DFT results

PBEsol predicts that Cd₃Zn₂STe₄ (Cm) (-1.2% biaxial strain parallel to (010)) has a strain energy of 2.193 meV atom⁻¹ and an average of the two in-plane principal stresses (tension taken as positive) of -0.995 GPa. PET-OMAD-S (machine-learned potential) predicts that zinc-blende MgSe (F-43m) (-1.2% biaxial strain in the (001) plane) has a strain energy of 0.768 meV atom⁻¹ and an average of the two in-plane principal stresses (tension taken as positive) of -0.398 GPa. LDA gives RbKAlF5 (Pmmm) (+4.5% shear strain between [010] and [100]) a strain energy of 1.801 meV atom⁻¹ and a shear stress τ of 0.817 GPa. PBEsol gives HgCd₄SeTe₄ (R3m) (-0.75% biaxial strain parallel to (0001)) a strain energy of 0.871 meV atom⁻¹ and an average of the two in-plane principal stresses (tension taken as positive) of -0.567 GPa. rigid-ion Morse (force field) gives the magnesium zinc oxide Mg₆ZnO₇ (I4/mmm) (ε_biax = +2.4% in the (110) plane, all other strains zero) a strain energy of 12.42 meV atom⁻¹ and an average of the two in-plane principal stresses (tension taken as positive) of 8.125 GPa. r2SCAN gives Rb₂HgGeSe₄ (I4̄2m) (-0.5% biaxial strain parallel to (100)) a strain energy of 0.273 meV atom⁻¹ and an average of the two in-plane principal stresses (tension taken as positive) of -0.291 GPa. PBEsol predicts that Cs₂Na₂Mg₄SbAs₃ (I4mm) (-3.6% biaxial strain parallel to (001)) has a strain energy of 14.84 meV atom⁻¹ and an average of the two in-plane principal stresses (tension taken as positive) of -2.349 GPa. MACE-MPA-0 (machine-learned potential) predicts that A15 V3Si (Pm-3n) (+1.6% uniaxial strain along [111]) has a strain energy of 1.890 meV atom⁻¹ and a uniaxial normal stress (compression negative) of 2.959 GPa. PBEsol predicts that the indium aluminum nitride InAlN₂ (P3m1) (+1.6% strain applied along the [11̄00] axis) has a strain energy of 2.145 meV atom⁻¹ and a uniaxial normal stress (compression negative) of 3.313 GPa. CHGNet 0.3.0 (machine-learned potential) predicts that the cadmium tin sulfide CdSnS₂ (C2/m) (-1.2% biaxial strain parallel to (001)) has a strain energy of 1.266 meV atom⁻¹ and an average of the two in-plane principal stresses (tension taken as positive) of -0.394 GPa. PBEsol gives sphalerite-type CdSe (-2.4% [111] uniaxial strain, lateral dimensions fixed) a strain energy of 4.761 meV atom⁻¹ and a uniaxial normal stress (compression negative) of -2.001 GPa. LDA predicts that Sn2GeSe3 (P3m1) (+1.6% biaxial strain in the (11-20) plane) has a strain energy of 3.749 meV atom⁻¹ and an average of the two in-plane principal stresses (tension taken as positive) of 1.447 GPa. PET-OMat-S (machine-learned potential) gives intermetallic VWRhPt (Pmmm) ([100]–[001] shear strain: +4.5%) a strain energy of 14.81 meV atom⁻¹ and a shear stress τ of 7.283 GPa. PBEsol predicts that Pb₅SnS₅Se (P3m1) (+3.6% biaxial strain parallel to (0001)) has a strain energy of 15.72 meV atom⁻¹ and an average of the two in-plane principal stresses (tension taken as positive) of 2.581 GPa. r2SCAN gives 2H-SiC (P6₃mc) (-1.5% biaxial strain parallel to (112̄0)) a strain energy of 8.696 meV atom⁻¹ and an average of the two in-plane principal stresses (tension taken as positive) of -9.070 GPa. PBEsol predicts that Sc₂SbAsO₆ (R3m) (-1.6% biaxial strain parallel to (101̄0)) has a strain energy of 2.917 meV atom⁻¹ and an average of the two in-plane principal stresses (tension taken as positive) of -2.032 GPa.